DFT results

At the r2SCAN+rVV10 level, a top Hf atom (originally bonded to 5 F and 1 O) carrying 2 HCOO (the surface has 2 F fewer) on F-covered amorphous HfO2 (6.7 F atoms/nm²) (A = 1.19 nm² per surface cell) (remark: one patch of a glass that a learned potential made; the surface is metastable, as it has a lower form) shows a Bader partial charge on the hafnium atom of 2.82 e, a Q_Bader(ligands, total) of -1.44 e, a displacement of the Hf atom toward the vacuum of 0.06 Å, a d_min(Hf–surface) of 1.95 Å and a number of unbroken bonds between the Hf atom and the surface of 5.